DFT results

Task: estimate the r2SCAN+rVV10 on rescaled rev-vdW-DF2 geometries result for F/TaSi₂(101̄2) with Si termination, F present as an atomic layer (9.8 fluorine atoms per square nanometer) (remark: the same calculation in rev-vdW-DF2 missed its lab check on pure metals; the layer reconstructs the surface, and other reconstructions may be lower; metastable, as a structure with a displaced host atom lies lower).
Answer: layer adsorption energy per F atom, referenced to HF(g) minus ½ H₂(g), exothermic negative -1.30 eV

Q: What does rev-vdW-DF2 give for a layer of atomic F on the Si/Ti-terminated C54-TiSi2(131) surface (axes a < b < c, 9.5 F atoms/nm²) (remark: this method missed its lab check on pure metals; metastable, as a structure with a displaced host atom lies lower)?
A: The layer adsorption energy per F atom, referenced to HF(g) minus ½ H₂(g), exothermic negative is -1.36 eV.

Q: What does rev-vdW-DF2 give for a layer of atomic F on the stepped Ir(211) surface (5.5 F atoms/nm²) (remark: this method missed its lab check on pure metals)?
A: The layer adsorption energy per F atom, referenced to HF(g) minus ½ H₂(g), exothermic negative is -0.23 eV.

Q: What does BEEF-vdW on rescaled rev-vdW-DF2 geometries give for F/CoAl(110) with Al/Co termination, F present as an atomic layer (4.4 fluorine atoms per square nanometer) (remark: the same calculation in rev-vdW-DF2 missed its lab check on pure metals)?
A: The layer adsorption energy per F atom, referenced to HF(g) minus ½ H₂(g), exothermic negative is -1.06 eV.

Q: What does r2SCAN+rVV10 on rescaled rev-vdW-DF2 geometries give for the Mo(111) surface bearing a layer of atomic F (5.8 fluorine atoms per square nanometer) (remark: the same calculation in rev-vdW-DF2 missed its lab check on pure metals; metastable, as a structure with another adatom moved lies lower)?
A: The layer adsorption energy per F atom, referenced to HF(g) minus ½ H₂(g), exothermic negative is -1.78 eV.

Task: estimate the RPBE on rescaled rev-vdW-DF2 geometries result for F/NiSi(010) with Ni/Si termination, F present as an atomic layer (b<a<c, F areal density 10.4 nm⁻²) (remark: the same calculation in rev-vdW-DF2 missed its lab check on pure metals; metastable, as a structure with a displaced host atom lies lower).
Answer: layer adsorption energy per F atom, referenced to HF(g) minus ½ H₂(g), exothermic negative -0.97 eV